Calculated properties

orthorhombic Ag2BaMoS4 [I222] was studied in HSE06 (remark: not the ground state), where its magnetic moment per atom equals 0.25 μB per atom.
orthorhombic Ag2BaS4Sn [I222] (-3.6% [010] uniaxial strain) was studied in MACE-MPA-0 (machine-learned potential), where its E_strain equals 3.102 meV per atom and its uniaxial stress (tension positive) equals -1.065 GPa.
Within PBEsol, orthorhombic AgPdTi4 [Cmmm] is found to have a heat of formation of -0.26 eV per atom.
Within PBEsol, cubic HfWZn4 [F-43m] is found to have a heat of formation of -0.10 eV per atom.
Within SCAN, Hf2Zr2O [P4/mmm] is found to have a calculated bandgap energy of 0.00 eV.
Within PBEsol, tetragonal K2Li2SeTe [P4mm] (+2.4% [110] uniaxial strain, lateral dimensions fixed) is found to have a static relative permittivity of 9.2.
Within r²SCAN+rVV10, ScAl2CNO [R-3m] (-1.5% uniaxial strain along [11-20]) is found to have a calculated bandgap energy of 0.18 eV.
Within OFR2, hexagonal Ru5Ta [P-62m] is found to have a density of states N(E) averaged over approximately EF ± 0.2 eV of 1.038 states/eV per atom.
Within r²SCAN, orthorhombic Pt3W [Pmmm] is found to have a heat of formation of -0.24 eV per atom.
Within r²SCAN+SOC, tetragonal AuCuLiPSe4 [I-4] is found to have an atomic volume of 22.2 Å^3/atom.
cubic AlGaNi [F-43m] (lattice parameters set to CuGaAl values) was studied in PBEsol, where its density of states N(E) averaged over approximately EF ± 0.2 eV equals 0.437 states/eV per atom, its Fermi velocity averaged over the Fermi surface equals 9.062 10⁵ m/s, its largest on-site spin moment equals 0.000 μ_B, its direction-averaged Drude plasma frequency equals 7.974 eV and its ⟨ρλ⟩ (orientational average) equals 7.353 10⁻¹⁶ Ω m².
tetragonal AuIn3Sb4 [I-42m] was studied in MACE-MPA-0 (machine-learned potential), where its heat of formation equals -0.06 eV per atom.
Within PBEsol, orthorhombic AlB2N3 [Cmc21] ((001) biaxial strain, ε = +1%) is found to have an E_strain of 3.084 meV per atom and an average of the two in-plane principal stresses (tension taken as positive) of 7.035 GPa.
Within r²SCAN, Mg4ZnS4Te [Imm2] is found to have a calculated direct band gap of 2.243 eV.
zincblende magnesium selenide [F-43m] ((001) biaxial strain, ε = +0.8%) was studied in HSE06, where its calculated bandgap energy equals 3.59 eV. In experiments on unstrained MgSe (zinc blende, F-43m), the band gap is 4.05 eV (300 K).
Within r²SCAN, cubic AlMo6Sn [Pm-3] is found to have a K0 of 234 GPa.
trigonal CdMgS3Sn [P3m1] (lattice parameters set to MgPbSnS3 values) was studied in EV93, where its calculated direct band gap equals 1.580 eV.
Within r²SCAN, cubic CoSbSn [F-43m] is found to have a heat of formation of 0.06 eV per atom.
Within M08-HX, rhombohedral Ag3AuSeTe [R3] ((0001) biaxial strain, ε = +0.8%) is found to have a calculated bandgap energy of 3.69 eV.
tetragonal AuCuO4Sr2 [P4/mmm] was studied in mBEEF (remark: doubtful: the cell isn't fully relaxed), where its atomic volume equals 15.4 Å^3/atom.
cubic InPd2Zr [Fm-3m] was studied in LDA (remark: without LO-TO splitting), where its highest phonon wavenumber at q = 0 (without LO–TO splitting) equals 172 cm⁻¹.
Within PBEsol, tetragonal Cu4S4Zr [I-42m] is found to have a K0 of 88 GPa.
Within r²SCAN+D3(BJ), orthorhombic copper(I) dicyanamide [Cmcm] ((001) biaxial strain, ε = -1%) (remark: doubtful: two programs disagree under rVV10) is found to have a lowest optical phonon frequency at Γ (imaginary shown as negative) of 10.90 cm⁻¹.
orthorhombic K2LiNaTe4Zn2 [C222] was studied in LDA (remark: doubtful), where its hole effective mass (harmonic mean over directions) equals 0.642 mₑ.
Within HSE06, hexagonal AsCuSr [P63/mmc] is found to have a lowest optical phonon frequency at Γ (imaginary shown as negative) of 80.05 cm⁻¹.
Within OFR2, cubic perovskite BaMoO3 [Pm-3m] (+0.5% uniaxial strain along [001]) is found to have an atomic volume of 13.0 Å^3/atom.
Within AM05, trigonal CdMg2O3 [P-3m1] (under an applied pressure of 2 GPa) is found to have an atomic volume of 10.6 Å^3/atom.
monoclinic InNaS2 [C2] was studied in PBEsol, where its hole effective mass (harmonic mean over directions) equals 0.649 mₑ, its Hill shear modulus equals 16.76 GPa, its E_Hill equals 43.52 GPa, its Poisson's ratio (Hill) equals 0.298 and its speed of sound (longitudinal, polycrystalline) equals 3.975 km/s.
trigonal S2SeZn3 [P31m] was studied in LDA (remark: doubtful: it includes the strain energy of another functional's geometry), where its heat of formation equals -0.84 eV per atom.
Within revTPSS, rhombohedral IrTa2Ti3 [R-3m] (remark: doubtful: it includes the strain energy of another functional's geometry) is found to have a heat of formation of -0.34 eV per atom.
Within B3LYP, trigonal As2Mg2Sr [P-3m1] is found to have an atomic volume of 25.7 Å^3/atom.
Within TASK, tetragonal BiF5Na2O [I4mm] is found to have an electron effective mass of 1.46 mₑ.